DFT results

At the r²SCAN molecular dynamics level, the recoil ejection of HfCl2 from the surface of initially bare monoclinic HfO2(-111), then modified (O replaced by 2 Cl: 5.3 per nm²) (kick along the outward normal to the group HfCl2 as a whole with ligands that it shared with its neighbours, which has 4 Hf-O and 2 Cl-Hf bonds to the surface and whose Hf lies 5.73 Å below the highest atom, 1.31 nm² cell at 0 K, one trajectory after a recoil of 19.99 eV, the departing fragment being the kicked atoms with any ligands that hung on them, less any that have broken away) (remark: may be off, as the trajectory didn't conserve energy well) shows a restoring force on the departing fragment at 363.38 fs of 2.39 eV/Å, a restoring force on the departing fragment at 404.12 fs of -1.12 eV/Å, a restoring force on the departing fragment at 448.19 fs of -0.45 eV/Å and a restoring force on the departing fragment at 492.64 fs of -1.29 eV/Å.